Simulation summary

| Crystal | Symmetry | System | Functional | Remark | Result |
|---|---|---|---|---|---|
| cubic CoSi | P2₁3, No. 198 | randomly distributed O interstitials, c = 12.0/100 per lattice site, FM starting guess | PBEsol | a cell changed shape, which a film might not allow; not fully relaxed | rough share of the projected density of states at the Fermi level (on Co) 92 %; rough share of the projected density of states at the Fermi level (on Si) 5 %; rough share of the projected density of states at the Fermi level (on O) 4 % |
| trigonal Ni₂Al₃ | P-3m1, No. 164 | F randomly substituted for Ni, concentration 15% on the nickel sublattice, 6.0 per 100 sites overall | r2SCAN on PBEsol geometries | many defects may have changed form on relaxing | rough share of the projected density of states at the Fermi level (on Al) 19 %; rough share of the projected density of states at the Fermi level (on Ni) 80 %; rough share of the projected density of states at the Fermi level (on F) 1 % |
| cubic Al | Fm-3m, No. 225 | Nb randomly substituted for Al, 12.0 for every 100 atomic sites of the perfect crystal | r2SCAN on PBEsol geometries | - | rough share of the projected density of states at the Fermi level (on Al) 39 %; rough share of the projected density of states at the Fermi level (on Nb) 61 % |